First-principles data

Ge3Te4 (space group R-3m) by rev-vdW-DF2 => density 6.27 g/cm³, energy above competing phases 30 meV/atom, states at Fermi level 0.64 per eV per atom
CsPtTe (space group Pnma) by r²SCAN => density 6.96 g/cm³, energy above competing phases 88 meV/atom, cohesive energy 3.61 eV/atom, states at Fermi level 0.73 per eV per atom